{"compound": "MgIn2S4", "space_group": "Fd-3m", "system": "(110) surface, ending in half a plane of S over half a plane of In, half a plane of S and MgInS2", "method": "r2SCAN", "calculated gap at face [eV]": 1.58}